| compound | symmetry | case | theory | remark | result |
|---|---|---|---|---|---|
| otherwise clean GaAs(111)A-2×2 | - | reaction C2H5* → H* + C2H4(g) (β-hydride elimination; the group's β H atom goes to a surface Ga atom that is two bonds from its site) at two bonded surface atoms (Ga-C2H5 and bare As), surface cell area 1.66 nm² | HSE06-D3(BJ)//r2SCAN+rVV10 | not checked against measurements | forward reaction barrier, Ea,fwd 1.88 eV; reverse reaction barrier relative to the adsorbed product state 0.75 eV |
| dicobalt hexacarbonyl tert-butylacetylene adsorbed on Ir(111), with a quarter layer of O in fcc hollows (2×2) | - | coverage 0.98 per nm², reacted: split into Co2C10H10O4 (on Ir), CO (on Ir and O) and CO2 (with O from the surface, unbound), 3 Co-C bonds opened and 1 Co-C bond formed | vdW-DF2 | not checked against measurements; other products may be lower | adsorption energy of the reacted state relative to the gas-phase molecule (negative if exothermic) -2.42 eV |
| fluorinated m-HfO₂(-111) with 18.3 F/nm² | - | ligand transfer F* + AlCl(CH3)2 → CH3* + AlFCl(CH3), which hands CH3 to a top Hf atom (originally bonded to 5 F and 3 O; already with 1 CH3 in place of as many F), surface unit cell of 1.31 nm² | transition-state theory on rev-vdW-DF2//r2SCAN+rVV10 | r2SCAN+rVV10 missed its lab check on barriers; a higher saddle may lie on the way; a lower path may exist; a surface atom is also pulled from its site; the barrier may be largely the molecule's release from another site; the products lie above the transition state; the starting surface has a lower form; the surface is metastable, as it has a lower form; this method's largest rise lies between other states | lg(r/s⁻¹) per free surface site at 250 °C, starting from the gas at a pressure of 1 Torr -0.8; lg(r/s⁻¹) per free surface site at 350 °C, starting from the gas at a pressure of 1 Torr -0.8; log10 of the unimolecular rate constant in s⁻¹ at 150 °C, adsorbed state to transition state -0.9; log10 of the unimolecular rate constant in s⁻¹ at 250 °C, adsorbed state to transition state 1.6; log10 of the unimolecular rate constant in s⁻¹ at 350 °C, adsorbed state to transition state 3.4 |
| Sn on In's site beside a vacancy of Se in free-standing monolayer InSe | - | - | r2SCAN+rVV10+SOC | such values missed their lab check | acceptor ionization energy (0/−) 1.51 eV; (0/−) CTL below the CBM 0.54 eV; position of the 0/-1 defect transition level relative to E_vac -4.73 eV |
| bond scission in CNH₂* to give NH₂* and C* on a β-Mo₂N(001) slab terminated by Mo and N atoms | - | - | harmonic transition-state theory on RPBE//rev-vdW-DF2 | - | log10 kf(200 °C) in s⁻¹ 8.1; log10 kf(300 °C) in s⁻¹ 9.0; log10 kf(400 °C) in s⁻¹ 9.7; log₁₀(k_−1/s⁻¹), reverse step, per site with θ = 1 for each reacting adsorbate, T = 300 °C 1.4 |
| rutile tin(IV) oxide | P4₂/mnm | Cd(Sn) defect | G0W0 from r2SCAN + r2SCAN relaxation energies | the host's gap may be too narrow; the carriers probably lie mostly on the host's atoms; not converged with the cell's size; not checked against measurements | (−/2−) CTL above the VBM 1.43 eV |
| near-interface oxygen vacancy in a-HfO₂/a-In₃GaZn₂O₈ | - | distance to interface 2 = 4.3 Å, in a-HfO₂, Hf coordination number 3 | HISS | one site in one model; one charge is only metastable; a lower structure may be missing; the same calculation in HSE06 missed its lab check | +2/0 trap level above the valence band edge of amorphous In₃GaZn₂O₈ 5.00 eV |
| cyclo[CCCH₂CHCCHCHCH₂]* + * → cyclo[CCCH₂CHCCCHCH₂]* + H* over Rh(211) | - | - | rev-vdW-DF2 | not checked against measurements | reaction energy with each species adsorbed separately -0.33 eV |
| first-order saddle point along the gas-phase oxidative-addition pathway from RhCl(PF₃)₂ + CH₃OH to RhH(CH₃O)Cl(PF₃)₂ | - | on the singlet surface | ωB97X-D3(BJ) | - | magnitude of ν_imag 1040 cm-1; total Hirshfeld charge of the reactant 1 fragment 0.15 e |
| gas-phase dissociative ionization e⁻ + VCl3(SMe) → VCl3 + SMe⁺ + 2 e⁻ | - | - | ωB97M-V//ωB97X-D3(BJ) | not checked against measurements | reaction threshold energy from thermochemistry at 0 K 11.21 eV |
| AlAs (aluminium arsenide) | - | Ru(Al) defect, 1×10²⁰ cm⁻³ of defects in the +1 charge state, neglecting phonon-carrier scattering | PBEsol (partly with r2SCAN force constants) + T-matrix and Boltzmann transport | the same calculation in r2SCAN missed its lab check on dopants that give free carriers | ⟨τph-def⁻¹⟩ at 0.5 THz (mass difference only) 0.021 ns⁻¹; ⟨τph-def⁻¹⟩ at 1 THz (mass difference only) 0.46 ns⁻¹; ⟨τph-def⁻¹⟩ at 1.5 THz (mass difference only) 4.9 ns⁻¹; ⟨τph-def⁻¹⟩ at 2 THz (mass difference only) 49 ns⁻¹; ⟨τph-def⁻¹⟩ at 3 THz (mass difference only) 24 ns⁻¹; ⟨τph-def⁻¹⟩ at 4 THz (mass difference only) 20 ns⁻¹ |
| aqueous [Ni(C4H2O4)(H2O)5] | - | octahedral, triplet, ligand bound by 1 carboxyl O; ligand, in any protonation state: maleate | ωB97M-V/SMD//B3LYP-D4 with 12 explicit outer waters | - | Σq_IAO(outer H2O) -0.03 e |
| α-quartz SiO2 | P3221 | F on O's site next to Zr on Si's site, charge +1, C1 symmetry, local vibrational mode: the only one, mainly a stretch of Si-F, in a phonon gap | PBEsol at r2SCAN's lattice | its lab check passed, but had no case like this | harmonic frequency 916 cm-1 |
| Si (elemental silicon) | - | Au(Si)–Oᵢ, charge 0, spin 1/2, about Cs symmetry, nucleus: Si with 4 Si at 2.36 Å, 3.83 Å from the atom with the most spin, mean of 2 alike | HSE06 | - | ∫(ρ↑ − ρ↓) dV over the atom's Voronoi cell 0.034 electrons; PAW-sphere s spin population of the atom 0.003 electrons; site-projected net spin of p character (PAW sphere) 0.013 electrons; d-projected spin magnetization within the atom's PAW sphere 0.001 electrons |
| gaseous FeCl2(CO)4 | - | name: tetracarbonyldichloroiron | ωB97M-V without VV10//ωB97X-D3(BJ) | - | total dipole moment 0.00 D |
| pristine Co(0001) | - | reaction [C6H17N2Si]* + CoCp2 → C5H5* + [C6H17N2Si]Co(C5H5)* (CoCp2 = bis(cyclopentadienyl)cobalt) at a full inhibitor layer of bis(dimethylamino)dimethylsilane (bound by SiMe2(NMe2)2 → SiC6H17N2* + ½ H2; 0.7 per nm²), 1.47 nm² surface unit cell, gas-phase pressure of 10 Pa | transition-state theory on r2SCAN+rVV10 | not checked against measurements; the product can fall back, so it assumes a further step that takes 1 s; with estimated vibrations | log₁₀ of the net reaction rate per surface site (s⁻¹) at 150 °C, side reactions ignored -5.3; log₁₀ of the net reaction rate per surface site (s⁻¹) at 250 °C, side reactions ignored -6.8; log₁₀ of the net reaction rate per surface site (s⁻¹) at 350 °C, side reactions ignored -7.8 |